Calculated properties

[Boltzmann equation in PET-MAD, on a structure that the potential relaxed and DFT didn't] Zn3HfTaN5 (P2_1), temperature: 300: mean lattice thermal conductivity at 300 K by the Boltzmann equation in a learned potential = 18.40 W/(m K), lattice thermal conductivity in its best direction at 300 K by the Boltzmann equation in a learned potential = 19.98 W/(m K), lattice thermal conductivity in its worst direction at 300 K by the Boltzmann equation in a learned potential = 16.32 W/(m K), ratio of the best direction's lattice thermal conductivity to the worst's at 300 K by the Boltzmann equation in a learned potential = 1.22, mean lattice thermal conductivity with one isotope of each element at 300 K by the Boltzmann equation in a learned potential = 19.48 W/(m K), mean width of the phonons, as a share of their frequency, at 300 K by the Boltzmann equation in a learned potential = 0.72 %
[DD-r²SCANH with spin-orbit coupling] BiTiVO6 (P21212): calculated band gap = 3.9 eV